crystal & symmetry & functional & volume [Å³ per atom] \\
\hline
Li5AlS4 & Pmmn & r2SCAN meta-GGA & 18 \\